Crystal & Space group & Method & net magnetization [μB/atom] \\
\hline
CsPt$_4$Si$_4$ (cesium platinum silicide) & I422, no. 97 & r2SCAN & 0.00 \\
MgInCl3 & R3m & r²SCAN+rVV10 & 0.00 \\
SrGaGe & P3m1 & PBEsol & 0.00 \\
Cs$_4$Cu$_2$PdS$_6$ (cesium copper palladium sulfide) & C2/m, no. 12 & r2SCAN & 0.00 \\